Calculated properties

Calculations on Cd4S3Te in #156 with r2SCAN (remark: doubtful) yield a lattice contribution to the thermal conductivity normal to the c axis at 300 K of 4.603 W m⁻¹ K⁻¹.
With PBEsol, we obtain for TiGeO4 in #119 ((001) in-plane biaxial strain of -2.4%) (remark: doubtful) a lattice contribution to the thermal conductivity normal to the c axis at 300 K of 19.74 W m⁻¹ K⁻¹ and an average lattice thermal conductivity of the isotopically pure crystal at 300 K of 16.87 W m⁻¹ K⁻¹.
Calculations on PbO in #87 with PBEsol (remark: doubtful: two programs disagree under PBEsol) yield a lattice contribution to the thermal conductivity normal to the c axis at 300 K of 0.707 W m⁻¹ K⁻¹. Measurements on PbO (phase not stated) find a thermal conductivity of 2.9 W/(m K) (polycrystal, 311 K).
With r2SCAN, we obtain for Sc5In3N8 in #166 (remark: doubtful) a lattice contribution to the thermal conductivity normal to the c axis at 300 K of 12.10 W m⁻¹ K⁻¹.
Calculations on Ga3AlB3N7 in #160 (P = 4 GPa) with PBEsol (remark: doubtful: two programs disagree under PBEsol) yield a lattice contribution to the thermal conductivity normal to the c axis at 300 K of 11.59 W m⁻¹ K⁻¹ and an average lattice thermal conductivity of the isotopically pure crystal at 300 K of 13.91 W m⁻¹ K⁻¹.
Calculations on Sc2Au2SnGe in #115 with r2SCAN yield a lattice contribution to the thermal conductivity normal to the c axis at 300 K of 9.757 W m⁻¹ K⁻¹ and a phonon thermal conductivity along the c-axis at 300 K of 9.234 W m⁻¹ K⁻¹.
Calculations on Zn2SeS in P-4m2 (3 + 3 superlattice) with PBEsol yield a lattice contribution to the thermal conductivity normal to the c axis at 300 K of 15.42 W m⁻¹ K⁻¹, a phonon thermal conductivity along the c-axis at 300 K of 11.99 W m⁻¹ K⁻¹ and an average lattice thermal conductivity of the isotopically pure crystal at 300 K of 14.88 W m⁻¹ K⁻¹.
Calculations on Hg4S2SeTe in #121 with PBEsol (remark: doubtful: two programs disagree under PBEsol) yield a lattice contribution to the thermal conductivity normal to the c axis at 300 K of 0.565 W m⁻¹ K⁻¹.
With r2SCAN, we obtain for HgGa2SnAs4 in I-42m (remark: doubtful) a lattice contribution to the thermal conductivity normal to the c axis at 300 K of 5.446 W m⁻¹ K⁻¹.
Calculations on AgGaGeO4 in #82 with r2SCAN (remark: doubtful: two programs disagree under PBEsol) yield a lattice contribution to the thermal conductivity normal to the c axis at 300 K of 2.513 W m⁻¹ K⁻¹.
Calculations on β-cristobalite SiO2 in I-42d (+2.4% shear strain between [110] and [001]) with PBEsol (remark: doubtful: two programs disagree under PBEsol) yield a lattice contribution to the thermal conductivity normal to the c axis at 300 K of 8.544 W m⁻¹ K⁻¹, a phonon thermal conductivity along the c-axis at 300 K of 8.082 W m⁻¹ K⁻¹ and an average lattice thermal conductivity of the isotopically pure crystal at 300 K of 8.403 W m⁻¹ K⁻¹. Experimentally, unstrained SiO2 (low quartz, P3121) has a thermal conductivity of 6.5 W/(m K) (single crystal, in the basal plane, 298 K) and a thermal conductivity of 10.4 W/(m K) (single crystal, along c, 298 K).
Calculations on Cd5HgSe3Te3 in #156 with PBEsol (remark: doubtful) yield a lattice contribution to the thermal conductivity normal to the c axis at 300 K of 2.007 W m⁻¹ K⁻¹.